Computed values

Calculations on the Mo_{i} defect in BN (F-43m) with HSE (remark: a lower state may be missing; not converged with the cell's size; this method missed its lab check on levels) yield an emission linewidth at 300 K for electron capture by the +1 charge state of 0.64 eV.
With transition-state theory on optB88-vdW//r2SCAN+rVV10, we obtain for the reaction HfCp(NMe2)3 → C11H22HfN3* + H* (by C-H scission; HfCp(NMe2)3 = (cyclopentadienyl)tris(dimethylamido)hafnium) at a full inhibitor layer of N,N-dimethylaniline (bound by PhNMe2 → C8H10N* + ½ H2; 1.9 per nm²), less one molecule per cell, on clean Ru(0001) surface (1.57 nm² cell, gas at 10 Pa) (remark: not checked against measurements; assumes that the H is carried off; with estimated vibrations) a log10(r_net / s⁻¹) per site at 150 °C, competing reactions neglected of 4.1, a log10(r_net / s⁻¹) per site at 250 °C, competing reactions neglected of 4.0 and a log10(r_net / s⁻¹) per site at 350 °C, competing reactions neglected of 3.2.
Calculations on the aqueous equilibrium [MoOCl(OH)2(H2O)2] + Cl⁻ + H⁺ ⇌ [MoOCl2(OH)(H2O)2] + H2O with ωB97M-V/SMD//B3LYP-D4 with no outer waters and a literature proton hydration energy (remark: not checked against measurements, and ωB97M-V/SMD's mean absolute error on binding constants is 8.1 log units) yield a log10(K_eq) at T = 25 °C of 4.7 and a standard-state reaction Gibbs free energy (25 °C) of -26.7 kJ/mol.
Calculations on the reaction Ni* + TMEDA(g) → Ni(TMEDA)* (TMEDA = tetramethylethylenediamine) at a top Ni atom (originally bonded to 5 Cl) on NiCl2(10-14) (1.44 nm² cell) with rev-vdW-DF2//r2SCAN+rVV10 (remark: not checked against measurements) yield a reaction energy of the ligand's uptake of -1.66 eV.
With r²SCAN, we obtain for an O atom (bonded to 3 In and 1 Zn; 3.10 Å from the defect) at an O vacancy holding one H (charge +1; as H on metal; the missing O was bonded to 3 In; nearest metals In at 2.1 Å, In at 2.1 Å, In at 2.6 Å, In at 3.3 Å and Zn at 3.5 Å) in amorphous In-Ga-Zn oxide (In:Ga:Zn = 2:1:2) (remark: such values missed their lab check; a learned potential made the glass) a ¹⁷O quadrupole coupling C_Q (eQV_zz/h) of 2.02 MHz and an electric-field-gradient (EFG) asymmetry η of 0.36.
With detailed balance with unit sticking on r2SCAN+rVV10//rev-vdW-DF2, we obtain for SiCl3CH3 adsorbed on the (10-12) facet of TaSi2 with Si as the terminating layer (remark: the same calculation in rev-vdW-DF2 missed its lab check on binding energies) a log10 of the desorption rate constant in s⁻¹ at 200 °C of 12.1, a log10 of the desorption rate constant in s⁻¹ at 300 °C of 12.7 and a log10 of the desorption rate constant in s⁻¹ at 400 °C of 13.1.
Calculations on the elementary step NH3* → NH2* + H* on the Ru/Si-terminated (110) surface of RuSi in the CsCl structure type with rev-vdW-DF2 (remark: not checked against measurements) yield a reaction energy with each species adsorbed separately of 0.46 eV.
With PBEsol ΔSCF on r2SCAN+rVV10 geometries, we obtain for a C atom (bonded to 3 H and C; one of 3 alike) of intact adsorbed GaEt3 on Si(100)-(2×1), with one OH and one H on each dimer, and every OH on the same side of the row (coverage 0.85 per nm²) (remark: not checked against measurements) a C 1s CLS (zero at C attached to 3 H and C in gas-phase Et3Ga) of -1.57 eV.
Calculations on gaseous Os(OH)4 (name: tetrahydroxoosmium) with ωB97M-V//ωB97X-D3(BJ) (remark: a ground state's spin is unsure) yield a singlet–triplet electronic energy gap (E_S − E_T) of -0.02 eV and an electronic spin-state splitting E_quintet − E_triplet of 0.11 eV.
Calculations on N on Ga's site in wurtzite GaN (P63mc) (charge -1, spin 1/2, about Cs symmetry, nucleus: Ga with 4 N at 1.91 to 1.98 Å, 3.0 Å from the atom with the most spin, mean of 2 alike) with PBEsol on HSE06 geometries yield an e²qQ/h for ⁶⁹Ga of 14.6 MHz and an atomic spin population (Voronoi partitioning) of 0.012 electrons.
Calculations on the aqueous cleavage of the Ga-N bond of [Ga(OH)3-NH2]⁻ (a cluster model of GaN in an alkali) by HCl (3 further explicit waters, etchant at 1 mol/L, its parts already together, a path on which the metal first binds the new group) with ωB97M-V/SMD//B3LYP-D4 (remark: this method missed its lab check; the metal has fewer neighbors than in many solids, so may react far more easily than its film; the metal may hold too few waters; ωB97M-V's barriers on metals are below measured ones) yield a gas-phase electronic energy component of the Gibbs free energy of activation at 25 °C of 30.4 kJ/mol, a continuum solvation contribution to ΔG‡ at 25 °C of 0.9 kJ/mol, a ΔZPE‡ at 25 °C of -3.4 kJ/mol, a thermal enthalpy contribution to ΔG‡ at 25 °C of -2.0 kJ/mol and a ΔG‡ − ΔH‡ at 25 °C (entropic term, −TΔS‡) of 4.9 kJ/mol.
With r²SCAN, we obtain for an O atom (neighbours Ga at 1.86 Å (which has 4 O), Zn at 1.93 Å (4 O), In at 2.11 Å (4 O); 2.98 Å from the defect) at an O vacancy (charge +1; the missing O was bonded to 1 In and 2 Ga; nearest metals Ga at 1.8 Å, In at 1.9 Å, Ga at 2.8 Å, Ga at 3.2 Å and Ga at 3.6 Å) in amorphous indium gallium zinc oxide with an atomic ratio of In:Ga:Zn = 2:3:1 (remark: a learned potential made the glass; this form is never the stable one in HSE06) a s-like net spin within the atom's PAW radius of 0.006 electrons and a p-orbital spin population in the atom's PAW sphere of 0.061 electrons.
Calculations on an ordered monolayer of the thiol C12H26S (R-SH → RS* + ½ H2, R = dodecyl) on bare TiN(100) surface (3.2 molecules per nm², 2 per cell) with rev-vdW-DF2 (remark: not checked against measurements) yield an energy change per molecule on reaction of the gas with the uncoated surface (negative if energy is released) of -2.09 eV, a grafting energy per unit area from the vapour onto the ungrafted surface (negative = favourable) of -6.7 eV/nm² and a substrate work function before coating of 3.18 eV.
Calculations on gaseous GeH2F2 (name: difluorogermane) with ωB97X-D3(BJ) yield a zero-point vibrational energy (ZPVE) of 0.566 eV, an ω_min (harmonic) of 241 cm⁻¹ and a maximum harmonic wavenumber ν̃_max of 2257 cm⁻¹.
Calculations on an O atom (of a hydroxyl; neighbours Zn at 1.94 Å (which has 5 O), In at 2.41 Å (5 O); H at 0.971 Å; 0.97 Å from the defect) at interstitial H (charge -1; as a hydroxyl; nearest metals Zn at 2.3 Å, Ga at 2.3 Å, In at 2.5 Å, Ga at 2.8 Å and In at 2.8 Å) in a-InGaZnO4 cooled at a rate of 3 × 10¹² K/s with r²SCAN (remark: not checked against measurements; a learned potential made the glass; it may ionize in a larger cell; metals trap two of the electrons, and in HSE06 such forms are almost never as stable as charge +1; without the cell's charged background, about 0.2 eV higher per unit of positive charge; with the core hole its sign may differ) yield an initial-state contribution to the O 1s binding energy shift from the average over O atoms in the defect-free film of -0.01 eV and an initial-state ΔBE(O 1s) vs. the same atom without the defect of 0.11 eV.
Calculations on the N_{O}–C_{O} pair in monoclinic ZrO2 (in its lowest form at each charge) with HSE (remark: not checked against measurements) yield a (+3/+2) defect level above the top of the valence band of 2.97 eV, a pressure dependence of the (+3/+2) level above E_V, d(E_T − E_V)/dP of -16 meV/GPa and a d(E_C − E_T)/dp, +3/+2 level of 13 meV/GPa.